First-principles data

scalar-relativistic ωB97M-V run on isolated Fe⁰–Sn⁰ atom pair, lowest potential curve found, separated-atom asymptote set to zero (remark: not checked against measurements) finished: interatomic potential at 1.3 Å = 43.40 eV, interatomic potential at 1.4 Å = 28.15 eV, interatomic potential at 1.5 Å = 18.10 eV, interatomic potential at 1.6 Å = 11.53 eV, interatomic potential at 1.8 Å = 3.887 eV, interatomic potential at 2 Å = 0.533 eV
scalar-relativistic PBE0 run on isolated Kr⁰–Sb⁰ atom pair, lowest potential curve found, separated-atom asymptote set to zero (remark: not checked against measurements) finished: interatomic potential at 3.5 Å = 0.097 eV, interatomic potential at 3.75 Å = 0.039 eV
scalar-relativistic PBE0 run on isolated Fe⁰–Ta⁰ atom pair, lowest potential curve found, separated-atom asymptote set to zero (remark: not checked against measurements; lacks spin-orbit coupling, which matters here) finished: interatomic potential at 1 Å = 120.2 eV, interatomic potential at 1.1 Å = 68.98 eV, interatomic potential at 1.2 Å = 38.77 eV, interatomic potential at 1.3 Å = 20.81 eV, interatomic potential at 1.4 Å = 10.40 eV, interatomic potential at 1.5 Å = 4.585 eV
scalar-relativistic MP2 run on an isolated pair of neutral He atoms, lowest electronic state found, relative to the separate atoms (remark: the same calculation in r2SCAN missed its lab check on noble gases' repulsion below 80 eV) finished: interatomic potential at 1.3 Å = 1.154 eV, interatomic potential at 1.4 Å = 0.754 eV, interatomic potential at 1.5 Å = 0.490 eV, interatomic potential at 1.6 Å = 0.316 eV, interatomic potential at 1.8 Å = 0.128 eV, interatomic potential at 2 Å = 0.050 eV
scalar-relativistic LDA run on isolated Cr⁰–Sr⁰ atom pair, lowest potential curve found, separated-atom asymptote set to zero (remark: not checked against measurements) finished: interatomic potential at 0.25 Å = 9466.2 eV, interatomic potential at 0.3 Å = 6256.5 eV, interatomic potential at 0.35 Å = 4230.8 eV, interatomic potential at 0.4 Å = 2900.7 eV, interatomic potential at 0.45 Å = 2066.5 eV, interatomic potential at 0.5 Å = 1518.8 eV
scalar-relativistic PBE0 run on isolated Rb⁰–Ta⁰ atom pair, lowest potential curve found, separated-atom asymptote set to zero (remark: not checked against measurements) finished: interatomic potential at 0.8 Å = 562.6 eV, interatomic potential at 0.9 Å = 350.9 eV, interatomic potential at 1 Å = 224.3 eV
scalar-relativistic PBE0 run on isolated Ti⁰–Cu⁰ atom pair, lowest potential curve found, separated-atom asymptote set to zero (remark: not checked against measurements) finished: interatomic potential at 0.5 Å = 1113.0 eV, interatomic potential at 0.6 Å = 574.7 eV, interatomic potential at 0.7 Å = 319.5 eV, interatomic potential at 0.8 Å = 189.5 eV, interatomic potential at 0.9 Å = 116.5 eV, interatomic potential at 1 Å = 72.13 eV
scalar-relativistic CCSD(T) run on isolated Zr⁰–La⁰ atom pair, lowest potential curve found, separated-atom asymptote set to zero (remark: not checked against measurements) finished: interatomic potential at 0.8 Å = 635.0 eV, interatomic potential at 0.9 Å = 406.4 eV, interatomic potential at 1 Å = 268.7 eV, interatomic potential at 1.1 Å = 179.2 eV, interatomic potential at 1.2 Å = 119.7 eV, interatomic potential at 1.3 Å = 80.07 eV
scalar-relativistic PBE0 run on isolated Ge⁰–Ru⁰ atom pair, lowest potential curve found, separated-atom asymptote set to zero (remark: not checked against measurements) finished: interatomic potential at 1.3 Å = 36.47 eV, interatomic potential at 1.4 Å = 21.55 eV, interatomic potential at 1.5 Å = 12.09 eV, interatomic potential at 1.6 Å = 5.928 eV, interatomic potential at 1.8 Å = -0.477 eV, interatomic potential at 2 Å = -2.663 eV
scalar-relativistic Hartree-Fock run on isolated Br⁰–I⁰ atom pair, lowest potential curve found, separated-atom asymptote set to zero (remark: not checked against measurements) finished: interatomic potential at 2.2 Å = 0.059 eV, interatomic potential at 2.4 Å = -0.669 eV
scalar-relativistic MP2 run on an isolated pair of neutral Ca and Rb atoms, lowest electronic state found, relative to the separate atoms (remark: not checked against measurements) finished: interatomic potential at 2.6 Å = 2.158 eV, interatomic potential at 2.8 Å = 1.505 eV, interatomic potential at 3 Å = 1.012 eV, interatomic potential at 3.25 Å = 0.574 eV, interatomic potential at 3.5 Å = 0.299 eV, interatomic potential at 3.75 Å = 0.142 eV
scalar-relativistic ωB97M-V run on isolated Ga⁰–Rb⁰ atom pair, lowest potential curve found, separated-atom asymptote set to zero (remark: not checked against measurements) finished: interatomic potential at 1.2 Å = 61.54 eV, interatomic potential at 1.3 Å = 42.23 eV, interatomic potential at 1.4 Å = 29.25 eV, interatomic potential at 1.5 Å = 20.46 eV, interatomic potential at 1.6 Å = 14.47 eV, interatomic potential at 1.8 Å = 7.418 eV
scalar-relativistic ωB97M-V run on isolated Al⁰–Ni⁰ atom pair, lowest potential curve found, separated-atom asymptote set to zero (remark: not checked against measurements) finished: interatomic potential at 1.8 Å = -0.557 eV, interatomic potential at 2 Å = -1.672 eV
scalar-relativistic Hartree-Fock run on isolated Ar⁰–Sb⁰ atom pair, lowest potential curve found, separated-atom asymptote set to zero (remark: not checked against measurements) finished: interatomic potential at 3.25 Å = 0.302 eV, interatomic potential at 3.5 Å = 0.155 eV, interatomic potential at 3.75 Å = 0.078 eV
scalar-relativistic CCSD(T) run on isolated Sc⁰–In⁰ atom pair, lowest potential curve found, separated-atom asymptote set to zero (remark: not checked against measurements; less sure, as one determinant describes the pair poorly) finished: interatomic potential at 2 Å = 3.488 eV
scalar-relativistic CCSD(T) run on isolated Cl⁰–Nb⁰ atom pair, lowest potential curve found, separated-atom asymptote set to zero (remark: not checked against measurements) finished: interatomic potential at 1.4 Å = 18.91 eV, interatomic potential at 1.5 Å = 10.68 eV, interatomic potential at 2 Å = -3.540 eV
scalar-relativistic CCSD(T) run on isolated Y⁰–Re⁰ atom pair, lowest potential curve found, separated-atom asymptote set to zero (remark: not checked against measurements; lacks spin-orbit coupling, which matters here; less sure, as one determinant describes the pair poorly) finished: interatomic potential at 2 Å = -0.323 eV
scalar-relativistic CCSD(T) run on isolated Ge⁰–Xe⁰ atom pair, lowest potential curve found, separated-atom asymptote set to zero (remark: not checked against measurements) finished: interatomic potential at 1.3 Å = 63.06 eV, interatomic potential at 1.4 Å = 43.95 eV, interatomic potential at 1.5 Å = 30.69 eV, interatomic potential at 1.6 Å = 21.42 eV, interatomic potential at 1.8 Å = 10.38 eV, interatomic potential at 2 Å = 4.956 eV
scalar-relativistic r2SCAN run on an isolated pair of neutral Lu and W atoms, lowest electronic state found, relative to the separate atoms (remark: not checked against measurements; lacks spin-orbit coupling, which matters here) finished: interatomic potential at 1.8 Å = 3.011 eV, interatomic potential at 2 Å = -0.263 eV, interatomic potential at 2.2 Å = -1.321 eV
scalar-relativistic LDA run on an isolated pair of neutral Be and La atoms, lowest electronic state found, relative to the separate atoms (remark: not checked against measurements) finished: interatomic potential at 0.125 Å = 10270.5 eV, interatomic potential at 0.15 Å = 7487.7 eV, interatomic potential at 0.2 Å = 4355.2 eV, interatomic potential at 0.25 Å = 2707.8 eV, interatomic potential at 0.3 Å = 1782.6 eV, interatomic potential at 0.35 Å = 1237.5 eV
scalar-relativistic r2SCAN run on single gas-phase pair of neutral Re atoms, lowest potential curve found, separated-atom asymptote set to zero (remark: not checked against measurements) finished: interatomic potential at 0.45 Å = 7418.6 eV, interatomic potential at 0.5 Å = 5215.6 eV, interatomic potential at 0.6 Å = 2629.4 eV, interatomic potential at 0.7 Å = 1423.9 eV, interatomic potential at 0.8 Å = 805.5 eV, interatomic potential at 0.9 Å = 467.3 eV
scalar-relativistic LDA run on an isolated pair of neutral Rh and Pb atoms, lowest electronic state found, relative to the separate atoms (remark: not checked against measurements; lacks spin-orbit coupling, which matters here) finished: interatomic potential at 1.1 Å = 194.9 eV, interatomic potential at 1.2 Å = 126.2 eV, interatomic potential at 1.3 Å = 81.23 eV, interatomic potential at 1.4 Å = 51.42 eV, interatomic potential at 1.5 Å = 31.32 eV, interatomic potential at 1.6 Å = 18.17 eV
scalar-relativistic ωB97M-V run on isolated S⁰–La⁰ atom pair, lowest potential curve found, separated-atom asymptote set to zero (remark: not checked against measurements) finished: interatomic potential at 2 Å = -4.058 eV, interatomic potential at 2.2 Å = -5.691 eV
scalar-relativistic r2SCAN run on isolated K⁰–V⁰ atom pair, lowest potential curve found, separated-atom asymptote set to zero (remark: not checked against measurements) finished: interatomic potential at 0.2 Å = 8404.8 eV, interatomic potential at 0.25 Å = 5325.0 eV, interatomic potential at 0.3 Å = 3496.2 eV, interatomic potential at 0.35 Å = 2384.7 eV, interatomic potential at 0.4 Å = 1670.5 eV, interatomic potential at 0.45 Å = 1203.7 eV
scalar-relativistic Hartree-Fock run on isolated Fe⁰–Tl⁰ atom pair, lowest potential curve found, separated-atom asymptote set to zero (remark: not checked against measurements; lacks spin-orbit coupling, which matters here) finished: interatomic potential at 1 Å = 188.1 eV, interatomic potential at 1.1 Å = 124.5 eV, interatomic potential at 1.2 Å = 84.36 eV, interatomic potential at 1.3 Å = 57.25 eV, interatomic potential at 1.4 Å = 38.72 eV, interatomic potential at 1.5 Å = 26.48 eV
scalar-relativistic PBE0 run on isolated Ru⁰–W⁰ atom pair, lowest potential curve found, separated-atom asymptote set to zero (remark: not checked against measurements) finished: interatomic potential at 0.35 Å = 10804.1 eV, interatomic potential at 0.4 Å = 7389.6 eV, interatomic potential at 0.45 Å = 5138.2 eV, interatomic potential at 0.5 Å = 3613.8 eV, interatomic potential at 0.6 Å = 1924.5 eV, interatomic potential at 0.7 Å = 1095.1 eV
scalar-relativistic r2SCAN run on isolated O⁰–Y⁰ atom pair, lowest potential curve found, separated-atom asymptote set to zero (remark: not checked against measurements) finished: interatomic potential at 0.45 Å = 883.0 eV, interatomic potential at 0.5 Å = 657.5 eV, interatomic potential at 0.6 Å = 380.4 eV, interatomic potential at 0.7 Å = 220.3 eV, interatomic potential at 0.8 Å = 125.3 eV, interatomic potential at 0.9 Å = 70.29 eV
scalar-relativistic PBE0 run on isolated Na⁰–Cr⁰ atom pair, lowest potential curve found, separated-atom asymptote set to zero (remark: not checked against measurements) finished: interatomic potential at 0.15 Å = 9246.2 eV, interatomic potential at 0.2 Å = 5270.7 eV, interatomic potential at 0.25 Å = 3299.6 eV, interatomic potential at 0.3 Å = 2230.3 eV, interatomic potential at 0.35 Å = 1569.7 eV, interatomic potential at 0.4 Å = 1090.0 eV
scalar-relativistic LDA run on isolated Kr⁰–Ta⁰ atom pair, lowest potential curve found, separated-atom asymptote set to zero (remark: not checked against measurements) finished: interatomic potential at 0.8 Å = 540.7 eV, interatomic potential at 0.9 Å = 336.2 eV, interatomic potential at 1 Å = 214.2 eV
scalar-relativistic r2SCAN run on isolated Cr⁰–Rb⁰ atom pair, lowest potential curve found, separated-atom asymptote set to zero (remark: not checked against measurements) finished: interatomic potential at 1.2 Å = 53.15 eV, interatomic potential at 1.3 Å = 35.89 eV, interatomic potential at 1.4 Å = 24.41 eV, interatomic potential at 1.5 Å = 16.77 eV, interatomic potential at 1.6 Å = 11.40 eV, interatomic potential at 1.8 Å = 5.422 eV
scalar-relativistic Hartree-Fock run on an isolated pair of neutral Cu and Xe atoms, lowest electronic state found, relative to the separate atoms (remark: not checked against measurements) finished: interatomic potential at 2.2 Å = 1.903 eV, interatomic potential at 2.4 Å = 1.209 eV, interatomic potential at 2.6 Å = 0.858 eV
scalar-relativistic LDA run on isolated Ru⁰–Ir⁰ atom pair, lowest potential curve found, separated-atom asymptote set to zero (remark: not checked against measurements) finished: interatomic potential at 0.4 Å = 7653.1 eV, interatomic potential at 0.45 Å = 5306.3 eV, interatomic potential at 0.5 Å = 3757.2 eV, interatomic potential at 0.6 Å = 2031.6 eV, interatomic potential at 0.7 Å = 1164.5 eV, interatomic potential at 0.8 Å = 676.4 eV